Simulation summary

When hexagonal Be5 Sc1 (30-31) (P6/mmm) is calculated with r2SCAN, the surface energy is 2.45 J/m².

When orthorhombic In1 Rb3 Sb2 (Ibam) is calculated with HSE06 with spin-orbit coupling, the calculated band gap is 1.10 eV.

Experiment gives Ag1 In1 Se4 Sn1 (tetragonal) a band gap of 0.94 eV. When tetragonal Ag1 In1 Se4 Sn1 (I-4) is calculated with HSE06, the calculated least direct gap is 1.57 eV and the calculated band gap with spin-orbit coupling is 1.44 eV.

We ran r2SCAN+rVV10 on NiRhAs6 (C2/m) and found that its formation energy is -0.33 eV per atom.

We ran r2SCAN with the RPA's correction on a neutral vacancy on the Ni sublattice in cubic Co1 Ni7 (Fm-3m) and found that its energy of a vacancy of Ni with the RPA's correction is 1.51 eV.

When the (010) surface of wolframite InTaO4 (P2/c) is calculated with the study of adsorption in HSE06+D4 (starting from r2SCAN's structures), the adsorption energy of OH by HSE06+D4 is 2.095 eV.

We ran the study of a defect (r2SCAN, against HSE06's band edges) on a substitutional Bi impurity at the Hf site in tetragonal Hf1 Mg1 N2 (I4₁/amd) and found that its defect's formation energy in mid-gap, under the growth that favours it is 4.22 eV.

When tetragonal Ag2 Hg1 Se4 Si1 (I-42m) is calculated with r2SCAN, the shear modulus is 14 GPa and the Young's modulus is 39 GPa.

We ran r2SCAN on orthorhombic B4 Ir5 Lu2 (011) (Fmmm) and found that its work function is 4.33 eV.

When hexagonal As3 Hf3 Nb2 (P6₃/mcm) is calculated with r2SCAN, the volume is 17.9 Å³ per atom.

When triclinic Co1 S16 Se15 Y16 (P1) is calculated with r2SCAN, the formation energy is -1.94 eV per atom.

When orthorhombic Ba1 Ga3 Li2 (110) (Cmcm) is calculated with r2SCAN, the adsorption energy of whole NH3 in r2SCAN is -0.53 eV.